Compound	Space group	Case	Functional	Remark	Result
monoclinic Sc<sub>2</sub>Co<sub>3</sub>Cu<sub>3</sub>Au	Cm	-	DFT (PBEsol)	-	DOS within ~0.4 eV of E<sub>F</sub> 0.719 states/eV per atom; spin polarisation of the electronic states near the Fermi level -31.20 %; largest on-site spin moment 1.299 μ_B
Pd2AuSn4	R-3m	-	DFT (PBEsol)	-	DOS within ~0.4 eV of E<sub>F</sub> 0.352 states/eV per atom
YNi2Al3	P6/mmm	neutral Y vacancy (6-fold site), 36-atom cell	r2SCAN meta-GGA	-	DOS within ~0.4 eV of E<sub>F</sub> 0.425 states/eV per atom
TaSi2	P3212	Au substituting for Si, 1 in 18	HSE06 hybrid DFT	-	DOS within ~0.4 eV of E<sub>F</sub> 0.222 states/eV per atom
HfNbNi2Si4	P4mm	-	HSE06 hybrid DFT	-	DOS within ~0.4 eV of E<sub>F</sub> 0.231 states/eV per atom; spin polarisation of the electronic states near the Fermi level 6.27 %
triclinic Sn<sub>2</sub>GeSi<sub>11</sub>	P1	Ga substitutional on Sn (next to 2 Si and 2 Sn), 1-in-4 replacement	GFN1-xTB (tight binding)	-	DOS within ~0.4 eV of E<sub>F</sub> 0.133 states/eV per atom
tetragonal Ti<sub>2</sub>RhPtCu<sub>2</sub>Al<sub>2</sub>	P-4m2	Ga substitutional on Pt, 1-in-4 replacement	BEEF-vdW	-	DOS within ~0.4 eV of E<sub>F</sub> 0.520 states/eV per atom
hexagonal TaWCN	P-6m2	neutral W-site vacancy (next to 6 C), 32 atoms/cell	LAK	-	DOS within ~0.4 eV of E<sub>F</sub> 0.201 states/eV per atom
Sc2Hf2Zr	R-3m	neutral Hf interstitial, 35-atom cell	HSE06 hybrid DFT	doubtful: a label or description may not fit the structure that was computed	DOS within ~0.4 eV of E<sub>F</sub> 1.000 states/eV per atom
monoclinic Sc<sub>6</sub>As<sub>5</sub>Te	C2/m	-	HSE06 hybrid DFT	-	DOS within ~0.4 eV of E<sub>F</sub> 0.178 states/eV per atom
rock salt niobium carbide	-	-	EV93	-	DOS within ~0.4 eV of E<sub>F</sub> 0.375 states/eV per atom
A15 trimolybdenum silicide	Pm-3n	Au substitutional on Si, 1-in-8 replacement	DFT (PBEsol)	-	DOS within ~0.4 eV of E<sub>F</sub> 0.489 states/eV per atom
MnIr2Al3	P4/mmm	Ge substituting for Al (8-fold site), 1 in 12	DFT (PBEsol)	doubtful: it relaxed to a cell whose proportions differ from the given one's by over 8%	DOS within ~0.4 eV of E<sub>F</sub> 0.430 states/eV per atom; spin polarisation of the electronic states near the Fermi level -61.40 %; M<sub>tot</sub> per cell 5.333 μ_B; largest on-site spin moment 1.408 μ_B
tetragonal SrCaNb<sub>2</sub>O<sub>6</sub>	I-42m	Mg substitutional on Ca, 1-in-4 replacement	r2SCAN+SOC	-	DOS within ~0.4 eV of E<sub>F</sub> 0.310 states/eV per atom
tetragonal MgNiN	P4<sub>2</sub>/mmc	Mn substitutional on Mg, 1-in-8 replacement	DFT-LDA	-	DOS within ~0.4 eV of E<sub>F</sub> 0.598 states/eV per atom; spin polarisation of the electronic states near the Fermi level 4.31 %; M<sub>tot</sub> per cell 0.372 μ_B; largest on-site spin moment 2.144 μ_B
NaIrPb2O6	R3	-	r2SCAN meta-GGA	-	DOS within ~0.4 eV of E<sub>F</sub> 0.383 states/eV per atom
NbVSb4	Cm	W substituting for Nb, 1 in 6	optB88-vdW	-	DOS within ~0.4 eV of E<sub>F</sub> 0.390 states/eV per atom
orthorhombic Sc<sub>5</sub>Ga<sub>2</sub>Sn	Fmmm	Pb substitutional on Sn, 1-in-4 replacement	HSE12s	-	DOS within ~0.4 eV of E<sub>F</sub> 0.648 states/eV per atom
rhombohedral Sc<sub>8</sub>SiAs<sub>3</sub>Te<sub>4</sub>	R-3m	-	v2-sregTM	-	DOS within ~0.4 eV of E<sub>F</sub> 0.408 states/eV per atom
monoclinic Ti<sub>4</sub>PbSiN<sub>2</sub>	P2/m	-	DFT (PBEsol)	doubtful: the cells may differ in a second way, such as a distortion that only some of them made, so their differences needn't come from the stated change	DOS within ~0.4 eV of E<sub>F</sub> 0.659 states/eV per atom; alloy formation enthalpy from the R-3m parent compounds Ti<sub>2</sub>PbN and Ti<sub>2</sub>SiN 45.62 meV/atom
tetragonal LaRuFeSi<sub>2</sub>	I-4m2	-	vdW-DF3-opt2	-	DOS within ~0.4 eV of E<sub>F</sub> 0.664 states/eV per atom
cubic RhCu<sub>7</sub>	Fm-3m	neutral interstitial H atom, 32 atoms/cell	r2SCAN+SOC	-	DOS within ~0.4 eV of E<sub>F</sub> 0.405 states/eV per atom
hexagonal Ti<sub>3</sub>Rh<sub>2</sub>In<sub>3</sub>	P-62m	Nb substitutional on Ti, 1-in-9 replacement	HSE06 hybrid DFT	-	DOS within ~0.4 eV of E<sub>F</sub> 0.386 states/eV per atom
hexagonal PdCu<sub>2</sub>Sn<sub>2</sub>	P-6m2	Pt substitutional on Pd, 1-in-6 replacement	rev-vdW-DF2	-	DOS within ~0.4 eV of E<sub>F</sub> 0.319 states/eV per atom
tetragonal Ir<sub>3</sub>RhIn<sub>4</sub>	I4/mmm	-	r2SCAN+SOC	-	DOS within ~0.4 eV of E<sub>F</sub> 0.444 states/eV per atom
WV2O6	P42/mnm	Al substituting for V, 1 in 8	HSE06 hybrid DFT	-	DOS within ~0.4 eV of E<sub>F</sub> 0.000 states/eV per atom; M<sub>tot</sub> per cell 14 μ_B; largest on-site spin moment 1.653 μ_B
Ni2Zn3Sn2	P63/mmc	neutral Zn vacancy (9-fold site), 42-atom cell	rMS-RPBEl	-	DOS within ~0.4 eV of E<sub>F</sub> 0.323 states/eV per atom
trigonal CaIrSn	P31m	-	DFT (PBEsol)	-	DOS within ~0.4 eV of E<sub>F</sub> 0.496 states/eV per atom
TaNbCu3Al3	P4mm, #99	neutral Cu monovacancy (next to 4 Al, 4 Cu and 4 Nb), 32-site supercell	rev-vdW-DF2	-	DOS within ~0.4 eV of E<sub>F</sub> 0.541 states/eV per atom
rhombohedral Ca<sub>2</sub>Pd<sub>3</sub>Sn<sub>2</sub>	R3m	neutral Sn-site vacancy (11-fold site), 28 atoms/cell	MS-PBEl	-	DOS within ~0.4 eV of E<sub>F</sub> 0.461 states/eV per atom
tetragonal Ca<sub>2</sub>Ni<sub>4</sub>InSi<sub>3</sub>	P-4m2	neutral Si-site vacancy (4-fold site), 30 atoms/cell	AM05	-	DOS within ~0.4 eV of E<sub>F</sub> 0.588 states/eV per atom
hexagonal YRh<sub>4</sub>Ga<sub>6</sub>	P-6m2	Au substitutional on Rh (10-fold site), 1-in-12 replacement	r2SCAN+rVV10	-	DOS within ~0.4 eV of E<sub>F</sub> 0.391 states/eV per atom